Simulation summary

BaPtSrZn in R3m, rhombohedral was studied in r2SCAN+SOC, where its calculated band gap equals 0.00 eV.
Within DFT-HSE06, the (111) GaRh3 surface in Pm-3m, cubic (d_slab = 8.8 Å) is found to have a calculated band gap of 0.00 eV.
Within RS-DDH, Li2S4SbSc in P2/m, monoclinic is found to have a calculated band gap of 1.74 eV.
Within DFT-HSE06, LaN2 in C2/c, monoclinic is found to have a calculated band gap of 0.00 eV.